{"formula": "WOBr2I2", "sg": "#12", "case": "Te on the Br site (Te_Br), 1 in 10", "xc": "HISS", "D(E) averaged from about 0.4 eV below to about 0.4 eV above EF [states/eV per atom]": 0.216}
{"formula": "NbIn", "sg": "#139", "case": "Ga on the In site (Ga_In), 1 in 12", "xc": "r2SCAN", "remark": "doubtful: the cells may differ in a second way, such as a distortion that only some of them made, so their differences needn't come from the stated change", "D(E) averaged from about 0.4 eV below to about 0.4 eV above EF [states/eV per atom]": 0.569}
{"formula": "CrRh3", "sg": "#221", "case": "Pt on the Rh site (Pt_Rh), 16.7% Pt", "xc": "LAK", "D(E) averaged from about 0.4 eV below to about 0.4 eV above EF [states/eV per atom]": 1.145, "DOS spin polarization near EF [%]": 27.98, "total spin magnetic moment of the cell [Bohr magnetons]": 3.946, "largest single-site spin moment (m_max) [Bohr magnetons]": 3.179}
{"formula": "Nb6PdGa", "sg": "#200", "case": "neutral Nb-on-Ga antisite (Nb_Ga), 32-atom cell", "xc": "HSEsol", "D(E) averaged from about 0.4 eV below to about 0.4 eV above EF [states/eV per atom]": 0.936}